Simulation summary

When GeSiN₂O (Cm) (+1.5% uniaxial strain along [010]) is calculated with HSE06@PBE, the calculated min. direct gap is 4.818 eV.

When a two-dimensional (2D) nanosheet of ordered WS₁.₅Se₀.₅ (+1.5% uniaxial strain along a shortest lattice vector) is calculated with GFN1-xTB (tight binding), the calculated electronic band gap is 2.03 eV.

When Mo₃Cr₃Ga₂ (R32) is calculated with DFT-PBEsol, the formation energy is -0.09 eV/atom.

When ordered Al₀.₅In₀.₅N (R3̄m) (on the lattice of ScInN2) is calculated with DFT-PBEsol (remark: doubtful), the average high-frequency dielectric constant is 9.160 and the directionally averaged long-wavelength refractive index is 3.027.

When InGaO3 (R-3) (+1.2% biaxial strain in the (0001) plane) is calculated with DFT-PBE, the me* is 0.17 m0.

We ran DFT-PBEsol on HgMn₂SeTe₂ (P3m1) (remark: not the ground state) and found that its density ρ is 6.028 g cm⁻³, its nearest-neighbor distance averaged over all atoms is 2.631 Å, its cell parameter a is 4.399 Å, its lattice constant c is 10.60 Å and its mean Mn-site bond distance (CN = 4) is 2.637 Å.

We ran DFT-PBEsol on HfTiVN₃ (I4mm) and found that its formation energy is -1.68 eV/atom.

We ran DFT-PBEsol on a sheet of TeI (-0.75% biaxial strain in its plane) and found that its calculated electronic band gap is 0.76 eV.

When Ti₃Hf₂C₂N₃ (R3m) (+2.4% biaxial strain in the (0001) plane) is calculated with DFT-r2SCAN, the calculated electronic band gap is 0.00 eV.

When Al₃As₂Sb (I4̄m2) is calculated with DFT-r2SCAN, the hole eff. mass (directional harmonic avg.) is 0.241 m0.

We ran DFT (LDA) on GaAl₂As₃ (Imm2) (at 3 GPa) (remark: doubtful) and found that its me* is 0.31 m0.

We ran GW (G0W0@PBEsol) on Cs2AlGaS4 (C2) (-2.4% biaxial strain in the (001) plane) and found that its calculated electronic band gap is 5.02 eV.